Calculated properties

crystal; symmetry; functional; result
Cr3W3B8; P-1; DFT (PBEsol); "density 10.71 g/cc; mean nearest-neighbour distance 1.965 angstrom; lattice constant a 4.275 angstrom; b-axis lattice constant 4.295 angstrom; c-axis lattice parameter 7.038 angstrom; avg. distance from Cr to its 7 NNs 2.258 angstrom"
Pt2Pd6AsP; Cm; DFT (r2SCAN); "density 12.07 g/cc; mean nearest-neighbour distance 2.417 angstrom; lattice constant a 7.917 angstrom; b-axis lattice constant 7.945 angstrom; c-axis lattice parameter 5.343 angstrom; conventional unit cell angle β 111.7 degrees"